Calculated properties

crystal & case & theory & remark & result \\
\hline
(101)-oriented alpha-cristobalite SiO$_{2}$ with a silanol number of 4.9 OH/nm2 (all single silanols) & reaction O-AlMe(OiPr)* + OH → O-Al(OiPr)(CH2)* + H2O (hydrogen abstraction by a radical; following O-H* + AlMe2(OiPr) → O-AlMe(OiPr)* + CH4; the grafted Al is bonded to one O and one OH of the surface), in-plane supercell area of 1.63 nm² & r2SCAN+rVV10 & - & highest occupied orbital energy E$_{HOMO}$ of the unreacted slab (vacuum level at zero) -6.75 eV; lowest unoccupied eigenvalue of the slab prior to the step (E$_{vac}$ = 0) -1.47 eV; top of the slab's occupied states referenced to vacuum after the step once any gaseous product has left -5.99 eV; E$_{LUMO}$ of the reacted slab vs. vacuum (any gas-phase product removed) -2.88 eV \\
β-Si3N4(10-10) with 4.5 NH2 and 4.5 NH per nm² & etch step (*N)2SiF2 + HF(g) → (*N)SiF3 + *NH (HF breaking the Si-N back bond; once the site has reacted with 1 HF), 1.32 nm² cell & r2SCAN+rVV10 & - & slab valence band maximum (VBM) including surface states, relative to vacuum, before reaction -4.94 eV; vacuum-referenced lowest unoccupied eigenvalue of the slab prior to the step -0.83 eV; transition-state shift in the cell's outward dipole moment, referenced to the surface before the step -0.28 e Å \\
Cl-covered Si$_{0.5}$Ge$_{0.5}$(100) surface (2×1, 1 Cl on each dimer atom) & etch step (*GeCl)(*Si)2SiCl + Cl2(g) → (*Si)2SiCl2 + *GeCl2 (Cl2 breaking the Si-Ge dimer bond), reacting Si initially bonded to Cl (2.05 Å), Si (2.34 Å), Si (2.36 Å) and Ge (2.47 Å), breaking the 2.47 Å bond, cell area 1.22 nm² & r2SCAN+rVV10 & its k-points omit Γ, so the gap may be too wide; one random arrangement of the alloy & slab valence band maximum (VBM) including surface states, relative to vacuum, before reaction -6.30 eV; vacuum-referenced lowest unoccupied eigenvalue of the slab prior to the step -4.82 eV \\
F-terminated Ge(111) (one F per surface Ge atom) & etch step (*Ge)3GeF + H(g) → (*Ge)2GeHF + *Ge• (H• breaking the Ge-Ge back bond), simulation cell of 1.25 nm² & r2SCAN+rVV10 & a structure isn't fully relaxed; its k-points omit Γ, so the gap may be too wide & slab valence band maximum (VBM) including surface states, relative to vacuum, before reaction -7.42 eV; vacuum-referenced lowest unoccupied eigenvalue of the slab prior to the step -6.05 eV \\